Calculations on a (001)-oriented surface of BaTi₂O₅ (Pnma, no. 62) (outermost layer O, subsurface Ba, from the bulk band edges) with HSE06 yield an IP of 7.27 eV.
With r2SCAN+rVV10, we obtain for a (01-1)-oriented surface of KC₆O₃NH₂Cl₂ (P-1, no. 2) (outermost layer a half-occupied layer of Cl, subsurface H, from the bulk band edges) an IP of 5.18 eV.
Calculations on a (10-11)-oriented surface of Ba₅As₃ (P6₃/mcm, no. 193) (outermost layer Ba, subsurface As, from the bulk band edges) with HSE06 yield an IP of 2.78 eV.
Calculations on the (121) surface of CuC5N2H5I (P-1) (ending in H over I, from the bulk band edges) with r2SCAN+rVV10 yield an IP of 5.05 eV.
Calculations on a (11-20)-oriented surface of ordered GeTe₀.₇₅Se₀.₂₅ (R3m, no. 160) (outermost layer a half-occupied layer of Te, subsurface Ge, from the bulk band edges) with HSE06 yield an IP of 4.60 eV.
Calculations on a (211)-oriented surface of ordered Mg₀.₇₅Zn₀.₂₅Se (P-43m, no. 215) (outermost layer a half-occupied layer of Mg₂Se₂, subsurface MgZnSe₂, from the bulk band edges) with r2SCAN+rVV10 yield an IP of 6.95 eV.
With HSE06, we obtain for a (10-1)-oriented surface of ZnNi₉O₁₀ (P-1, no. 2) (outermost layer 2 O (out of Ni₂O₂), subsurface 2 Ni (out of Ni₂O₂), Ni₂O₂ and ZnNiO₂, from the bulk band edges) an IP of 7.72 eV.
Calculations on a (10-1)-oriented surface of Ba₂InSn (P2₁/m, no. 11) (outermost layer 2 Ba, subsurface InSn, from the bulk band edges) with r²SCAN yield an IP of 2.27 eV.